DFT results

crystal & symmetry & case & theory & result & observed \\
\hline
Ti$_2$Co$_3$Al & Cmmm, no. 65 & - & OFR2 & DOS within ~0.4 eV of E$_F$ 0.457 states/eV per atom; spin polarization near the Fermi level 69.87 %; highest spin magnetic moment among all atomic sites 0.927 μ_B & - \\
cubic perovskite strontium ferrate(IV) & - & - & r2SCAN & DOS within ~0.4 eV of E$_F$ 0.164 states/eV per atom; spin polarization near the Fermi level 11.82 %; highest spin magnetic moment among all atomic sites 3.301 μ_B & ordered moment 2.7 μB (cubic perovskite, for Fe, 77 K, stoichiometric, helical order) \\
Ti6CN2O3 & C2/m & - & PBEsol & DOS within ~0.4 eV of E$_F$ 0.402 states/eV per atom; G$_H$ 143.0 GPa; E$_{VRH}$ 360.4 GPa; isotropic Poisson ratio (VRH) 0.260; isotropic aggregate V$_P$ 9.019 km/s; aggregate shear-wave velocity V$_S$ 5.136 km/s & - \\
CsCl-type TiRu & - & Ru-site Pb (PbRu), 6.25% Pb & MS-PBEl & DOS within ~0.4 eV of E$_F$ 0.382 states/eV per atom & - \\
CaMgIn & P31m, no. 157 & neutral Mg vacancy (VMg), 27-atom cell & PBEsol & DOS within ~0.4 eV of E$_F$ 0.627 states/eV per atom & - \\
La$_2$Pd$_4$ZnAl$_3$ & C222, no. 21 & La-site Y (YLa), 1 in 8 & r2SCAN & DOS within ~0.4 eV of E$_F$ 0.642 states/eV per atom & - \\
Pt2Si3 & P63/mmc & Bi substituting for Si (6-fold site), 2.38% Bi & r2SCAN & DOS within ~0.4 eV of E$_F$ 0.268 states/eV per atom & - \\
YScZn6 & P4/mmm & Hg substituting for Zn (next to 8 Zn), 1 in 24 & r2SCAN & DOS within ~0.4 eV of E$_F$ 0.284 states/eV per atom & - \\